At the r²SCAN level, Ba2SrFeN3 (P4/nmm, #129) shows a density of 5.16 g/cm³, an energy above competing phases of 298 meV/atom, a cohesive energy of 4.02 eV/atom and a states at Fermi level of 0.67 per eV per atom. According to r2SCAN+rVV10, SiSb4 (P-3m1, #164) has a density of 5.87 g/cm³, an energy above competing phases of 80 meV/atom, a cohesive energy of 3.12 eV/atom and a states at Fermi level of 0.10 per eV per atom. At the r2SCAN+rVV10 level, Zn2Al2PN5 (Pc, #7) shows a density of 4.58 g/cm³, an energy above competing phases of -27 meV/atom and a cohesive energy of 4.90 eV/atom. At the r2SCAN+rVV10 level, ZrW2O7 (P21/c, #14) shows a density of 8.24 g/cm³, an energy above competing phases of 99 meV/atom and a cohesive energy of 6.90 eV/atom. According to r²SCAN, CsNiO2 (C2/c, #15) has a density of 4.60 g/cm³, an energy above competing phases of 138 meV/atom and a cohesive energy of 3.94 eV/atom. At the r2SCAN+U level, LaV3O6 (C2/m, #12) shows a density of 5.43 g/cm³ and an energy above competing phases of 151 meV/atom. According to r²SCAN, Ba2Ca3O5 (P3) has a density of 4.57 g/cm³, an energy above competing phases of 75 meV/atom and a cohesive energy of 5.41 eV/atom. At the r2SCAN+rVV10 level, Sr2Au2SbAs (Pmmn) shows a density of 8.15 g/cm³, an energy above competing phases of 8 meV/atom, a cohesive energy of 3.91 eV/atom and a states at Fermi level of 0.03 per eV per atom. At the r²SCAN level, Mg3GeO5 (R-3m, #166) shows a density of 4.18 g/cm³, an energy above competing phases of -4 meV/atom and a cohesive energy of 5.24 eV/atom. According to r²SCAN, NiSnTe (P213, #198) has a density of 8.03 g/cm³, an energy above competing phases of 50 meV/atom, a cohesive energy of 3.60 eV/atom and a states at Fermi level of 0.27 per eV per atom. At the r²SCAN level, Y6O8(O2) (C2/m, #12) shows a density of 5.37 g/cm³, an energy above competing phases of 34 meV/atom and a cohesive energy of 6.92 eV/atom. According to r2SCAN+rVV10, LaRe2As5 (P-1, #2) (no spin) has a density of 9.15 g/cm³, a cohesive energy of 4.90 eV/atom and a states at Fermi level of 0.28 per eV per atom. According to r²SCAN, BaCu2NbN3 (Cmc21, #36) (no spin) has a density of 5.99 g/cm³ and a cohesive energy of 4.96 eV/atom. According to r²SCAN, HfWO4 (P21/c, #14) has a density of 10.40 g/cm³, an energy above competing phases of 25 meV/atom, a cohesive energy of 7.21 eV/atom and a states at Fermi level of 0.07 per eV per atom. At the r²SCAN level, ScGa2AlO6 (R3) shows a density of 5.21 g/cm³, an energy above competing phases of 50 meV/atom and a cohesive energy of 5.82 eV/atom. At the r²SCAN level, CaPt2Si (Cmcm, #63) shows a density of 10.72 g/cm³, an energy above competing phases of 121 meV/atom, a cohesive energy of 5.49 eV/atom and a states at Fermi level of 0.43 per eV per atom. In the lab, Pd3Te2 (Rh3Te2 type, Cmcm) shows a density of 9.87 g/cm³ (X-ray density, X-ray diffraction). According to r²SCAN, Pd3Te2 (P-421m, #113) has a density of 8.53 g/cm³, an energy above competing phases of 61 meV/atom, a cohesive energy of 3.71 eV/atom and a states at Fermi level of 0.41 per eV per atom. At the r²SCAN level, Ca2PtGeP4 (P2/c, #13) shows a density of 4.72 g/cm³, an energy above competing phases of 78 meV/atom, a cohesive energy of 4.29 eV/atom and a states at Fermi level of 0.10 per eV per atom. At the r2SCAN+rVV10 level, Fe4SnSe3S2 (P4/nmm, #129) shows a density of 5.03 g/cm³, an energy above competing phases of 36 meV/atom, a cohesive energy of 4.17 eV/atom and a states at Fermi level of 0.07 per eV per atom. According to r2SCAN+rVV10, Zr3CO4 (R-3m, #166) has a density of 6.28 g/cm³ and a cohesive energy of 7.64 eV/atom. Measurements on Fe2TiO5 (pseudobrookite, Cmcm) find a density of 4.39 g/cm³ (calculated from unit cell, X-ray). According to r2SCAN+U, ferric titanate (Pm, #6) has a density of 3.38 g/cm³ and an energy above competing phases of 157 meV/atom. At the r²SCAN level, ordered AgIn0.5Al0.5O2 (P3, #143) shows a density of 6.79 g/cm³, an energy above competing phases of 55 meV/atom, a cohesive energy of 4.54 eV/atom and a states at Fermi level of 0.10 per eV per atom. According to r2SCAN+U, CoThCl6 (C2/c, #15) has a density of 4.03 g/cm³ and an energy above competing phases of 7 meV/atom. At the r²SCAN level, Si2O3F2 (R-3m, #166) shows a density of 2.49 g/cm³, an energy above competing phases of -15 meV/atom and a cohesive energy of 5.97 eV/atom. At the r²SCAN level, ScZr2Be3Si3 (P-62m, #189) shows a density of 4.25 g/cm³, an energy above competing phases of 3 meV/atom, a cohesive energy of 5.26 eV/atom and a states at Fermi level of 0.25 per eV per atom. According to r²SCAN, ScWGe2 (P21/m, #11) has a density of 9.20 g/cm³, an energy above competing phases of 267 meV/atom, a cohesive energy of 5.12 eV/atom and a states at Fermi level of 0.35 per eV per atom. According to r2SCAN+rVV10, Cu3NiS5 (Cmcm, #63) has a density of 4.57 g/cm³, a cohesive energy of 3.92 eV/atom and a states at Fermi level of 0.237 per eV per atom. According to r²SCAN, Ti4Si (R-3m) (no spin) has a density of 4.58 g/cm³, a cohesive energy of 4.87 eV/atom and a states at Fermi level of 1.941 per eV per atom. At the r2SCAN+U level, CuAuCrO5 (Pbcm) shows a density of 5.64 g/cm³ and an energy above competing phases of 35 meV/atom. According to r2SCAN+rVV10, La2Zn3P4 (Pmn21, #31) has a density of 5.39 g/cm³, an energy above competing phases of 11 meV/atom and a cohesive energy of 4.06 eV/atom. According to r2SCAN+rVV10, SbSe2 (C2/m, #12) (no spin) has a density of 5.79 g/cm³ and a cohesive energy of 2.96 eV/atom. At the r²SCAN level, ScSi2O6 (I4/mcm, #140) shows a density of 3.55 g/cm³, an energy above competing phases of 331 meV/atom and a cohesive energy of 6.16 eV/atom.